First-principles data

TASK run on W on Ga's site near the interface of amorphous SiO2 on amorphous InGaZnO4, 0.3 Å into the amorphous InGaZnO4 from interface 1 (remark: one site in one model; shallow levels aren't counted) finished: stable charge state at the a-InGaZnO4 VBM = 3 e, equilibrium defect charge in the n-type limit, EF = EC of amorphous InGaZnO4 = 1 e